{"compound": "α-cristobalite SiO2(101) with 4.9 single silanols per nm²", "system": "band of the symmetric C-H stretch of CH3 bonded to O (2 modes per cell) at the reacting site after the step O-Hf(OMe)3* + H2O → O-Hf(OH)(OMe)2* + MeOH (earlier: Hf(OMe)4 monomer binds at O-H and loses OMe as MeOH), 1.6 nm² cell", "method": "rev-vdW-DF2", "remark": "the product may have lower forms", "average interatomic distance in the bonds that stretch [Å]": 1.104}
{"compound": "hydroxylated hexagonal La2O3(0001), with 10.0 OH per nm²", "system": "band of the O-H stretch of weakly hydrogen-bonded OH bonded to three La (the lower in wavenumber of 2 such; one mode per cell) at the reacting site after the step O-H* + HfCl4 → O-HfCl3* + HCl, 1.2 nm² cell", "method": "r²SCAN+rVV10", "remark": "one of several forms of this termination; the product may have lower forms", "average interatomic distance in the bonds that stretch [Å]": 0.969, "Cartesian IFC between the bonded atoms in the bond direction [eV/Å²]": 46.6, "hydrogen-to-chlorine distance in the hydrogen bond [Å]": 2.49}
{"compound": "Si(110) covered with hydrogen except at the reacting site", "system": "band of the Si-H stretch of SiH bonded to three Si (2 modes per cell) beside the reacting site before the step SiH2Cl2(g) → SiHCl2* + H* (at two bonded surface atoms (bare Si and bare Si)), in-plane cell area of 1.3 nm²", "method": "rev-vdW-DF2", "average interatomic distance in the bonds that stretch [Å]": 1.509}
{"compound": "(0001) face of beta-Si3N4 carrying 6.0 NH2 sites and 6.0 NH sites per nm²", "system": "band of the antisymmetric N-H stretch of weakly hydrogen-bonded NH2 bonded to Hf and Si (the higher in wavenumber of 2 such; one mode per cell) at the reacting site after the step N-HfCl2(NH2)* + NH3 → N-HfCl(NH2)2* + HCl (earlier: HfCl4 binds at N-H and loses Cl as HCl, then NH3 replaces the grafted group's Cl with NH2, releasing HCl), in-plane cell area of 1.5 nm²", "method": "PBEsol", "remark": "the product may have lower forms", "average interatomic distance in the bonds that stretch [Å]": 1.022}
{"compound": "unpassivated Ge(100) reconstructed into asymmetric dimers with p(2×2) periodicity", "system": "band of the N-C stretch of CH3 bonded to N (mixed with the C-C stretch of CH3 bonded to C; the 3rd highest in wavenumber of 3 such; 3 modes per cell) at the reacting site after the step Hf(NEtMe)4 → Hf(NEtMe)3* + NEtMe*, in-plane cell area of 1.3 nm²", "method": "PBEsol", "remark": "another conformer than in r2SCAN+rVV10; the product may have lower forms", "average interatomic distance in the bonds that stretch [Å]": 1.463}
{"compound": "amorphous InGaZnO4 with 6.9 OH/nm²", "system": "band of the symmetric Si-O stretch of O bonded to C and Si (mixed with the O-C stretch of CH2 bonded to C and O; Ga-O stretch of O bonded to Ga and Si; one mode per cell) at the reacting site after the step O-H* + Si(OEt)4 → O-Si(OEt)3* + EtOH, in-plane cell area of 1.2 nm²", "method": "r²SCAN+rVV10", "remark": "one small patch, and a learned potential made the glass; the product may have lower forms", "average interatomic distance in the bonds that stretch [Å]": 1.635, "Cartesian IFC between the bonded atoms in the bond direction [eV/Å²]": 24.0, "band composition (share of the assigned motion) [%]": 44}
{"compound": "bare Ru(0001)", "system": "band of the Mo-Cl stretch of Cl bonded to Mo and Ru (one mode per cell) at the reacting site before the step MoCl3* → MoCl2* + Cl* (earlier: MoCl5 dissociates at its bond to Cl, then the fragment gives Cl to the face), 1.0 nm² cell", "method": "r²SCAN+rVV10", "remark": "other bonds also changed, which the equation doesn't show", "average interatomic distance in the bonds that stretch [Å]": 2.348, "Cartesian IFC between the bonded atoms in the bond direction [eV/Å²]": 8.3}
{"compound": "(-111) facet of monoclinic HfO2 hydroxylated to 2.3 terminal and 2.3 bridging OH sites per nm²", "system": "band of the O-H stretch of OH bonded to Hf (one mode per cell) at the reacting site before the step O-H* + AlEt3 → O-AlEt2* + C2H6, in-plane cell area of 1.3 nm²", "method": "PBEsol", "average interatomic distance in the bonds that stretch [Å]": 0.972}
{"compound": "hydroxylated (0001) surface of α-Al2O3 at a bridging OH coverage of 15.3 nm⁻²", "system": "band of the antisymmetric Hf-O stretch of O bonded to two Al and Hf (mixed with the Al-O stretch of O bonded to two Al and Hf; one mode per cell) at the reacting site after the step O-H* + O-Hf(OH)3* → (O)2Hf(OH)2* + H2O (earlier: HfCl4 binds at O-H and loses Cl as HCl, then H2O replaces the grafted group's Cl with OH, releasing HCl (three times)), in-plane cell area of 1.4 nm²", "method": "r²SCAN+rVV10", "remark": "the product may have lower forms", "average interatomic distance in the bonds that stretch [Å]": 1.968, "Cartesian IFC between the bonded atoms in the bond direction [eV/Å²]": 18.0}
{"compound": "bare Ir(111)", "system": "band of the Si-Cl stretch of Cl bonded to Ir and Si (mixed with the bend of IrH bonded to 9 Ir and Si; symmetric Ir-Si stretch of SiH bonded to Cl and two Ir; the lower in wavenumber of 2 such; one mode per cell) at the reacting site before the step SiH2Cl* → SiH2* + Cl* (earlier: SiH2Cl2 dissociates at its bond to Cl), 1.0 nm² cell", "method": "PBEsol", "remark": "one H had left the Si atom beforehand, which the equation doesn't show", "average interatomic distance in the bonds that stretch [Å]": 2.162}
{"compound": "clean Mo(110)", "system": "band of the antisymmetric W-Cl stretch of Cl bonded to Mo and W (one mode per cell) at the reacting site after the step WCl5 → WCl4* + Cl*, in-plane cell area of 1.1 nm²", "method": "PBEsol", "remark": "the product may have lower forms", "average interatomic distance in the bonds that stretch [Å]": 2.378}